{"formula": "gaseous [GaBr3]2", "case": "name: gallium tribromide dimer", "xc": "G0W0@ωB97X-D3(BJ)//ωB97X-D3(BJ)", "remark": "not checked against measurements", "binding energy of occupied level 14 (counted from the highest, with levels of like energy grouped) [eV]": 28.0, "binding energy of occupied level 15 (counted from the highest, with levels of like energy grouped) [eV]": 28.1}
{"formula": "gaseous AlMe2(iPr)", "case": "name: isopropyldimethylaluminium", "xc": "G0W0@ωB97X-D3(BJ)//ωB97X-D3(BJ)", "remark": "not checked against measurements", "binding energy of occupied level 14 (counted from the highest, with levels of like energy grouped) [eV]": 24.4}
{"formula": "gaseous S(NHMe)(NEtMe)", "case": "name: (ethylmethylamido)(methylamido)sulfur", "xc": "G0W0@ωB97X-D3(BJ)//ωB97X-D3(BJ)", "remark": "not checked against measurements", "binding energy of occupied level 14 (counted from the highest, with levels of like energy grouped) [eV]": 20.7, "binding energy of occupied level 15 (counted from the highest, with levels of like energy grouped) [eV]": 22.1, "binding energy of occupied level 16 (counted from the highest, with levels of like energy grouped) [eV]": 22.9, "binding energy of occupied level 17 (counted from the highest, with levels of like energy grouped) [eV]": 24.2, "binding energy of occupied level 18 (counted from the highest, with levels of like energy grouped) [eV]": 27.7, "binding energy of occupied level 19 (counted from the highest, with levels of like energy grouped) [eV]": 28.9}
{"formula": "gaseous [InI3]2", "case": "name: indium triiodide dimer", "xc": "G0W0@ωB97X-D3(BJ)//ωB97X-D3(BJ)", "remark": "not checked against measurements", "binding energy of occupied level 14 (counted from the highest, with levels of like energy grouped) [eV]": 25.8, "binding energy of occupied level 15 (counted from the highest, with levels of like energy grouped) [eV]": 25.9}
{"formula": "gaseous Sn(OtBu)2", "case": "name: bis(tert-butoxo)tin", "xc": "G0W0@ωB97X-D3(BJ)//ωB97X-D3(BJ)", "remark": "not checked against measurements", "binding energy of occupied level 14 (counted from the highest, with levels of like energy grouped) [eV]": 14.4, "binding energy of occupied level 15 (counted from the highest, with levels of like energy grouped) [eV]": 15.0, "binding energy of occupied level 16 (counted from the highest, with levels of like energy grouped) [eV]": 15.5, "binding energy of occupied level 17 (counted from the highest, with levels of like energy grouped) [eV]": 16.1, "binding energy of occupied level 18 (counted from the highest, with levels of like energy grouped) [eV]": 17.9, "binding energy of occupied level 19 (counted from the highest, with levels of like energy grouped) [eV]": 18.5}
{"formula": "gaseous Al(nPr)Cl2", "case": "name: dichloro(propyl)aluminium", "xc": "G0W0@ωB97X-D3(BJ)//ωB97X-D3(BJ)", "remark": "not checked against measurements", "binding energy of occupied level 14 (counted from the highest, with levels of like energy grouped) [eV]": 19.8, "binding energy of occupied level 15 (counted from the highest, with levels of like energy grouped) [eV]": 22.4, "binding energy of occupied level 16 (counted from the highest, with levels of like energy grouped) [eV]": 25.0, "binding energy of occupied level 17 (counted from the highest, with levels of like energy grouped) [eV]": 25.2}
{"formula": "gaseous AlCl2(OiPr)", "case": "name: dichloro(isopropoxo)aluminium", "xc": "G0W0@ωB97X-D3(BJ)//ωB97X-D3(BJ)", "remark": "not checked against measurements", "binding energy of occupied level 14 (counted from the highest, with levels of like energy grouped) [eV]": 16.7, "binding energy of occupied level 15 (counted from the highest, with levels of like energy grouped) [eV]": 20.0, "binding energy of occupied level 16 (counted from the highest, with levels of like energy grouped) [eV]": 22.8, "binding energy of occupied level 17 (counted from the highest, with levels of like energy grouped) [eV]": 24.9, "binding energy of occupied level 18 (counted from the highest, with levels of like energy grouped) [eV]": 25.2, "binding energy of occupied level 19 (counted from the highest, with levels of like energy grouped) [eV]": 30.9}
{"formula": "gaseous ZnCl(acac)", "case": "name: (acetylacetonato)chlorozinc", "xc": "G0W0@ωB97X-D3(BJ)//ωB97X-D3(BJ)", "remark": "not checked against measurements", "binding energy of occupied level 14 (counted from the highest, with levels of like energy grouped) [eV]": 15.8, "binding energy of occupied level 15 (counted from the highest, with levels of like energy grouped) [eV]": 16.1, "binding energy of occupied level 16 (counted from the highest, with levels of like energy grouped) [eV]": 16.6, "binding energy of occupied level 17 (counted from the highest, with levels of like energy grouped) [eV]": 17.0, "binding energy of occupied level 18 (counted from the highest, with levels of like energy grouped) [eV]": 17.4, "binding energy of occupied level 19 (counted from the highest, with levels of like energy grouped) [eV]": 17.4}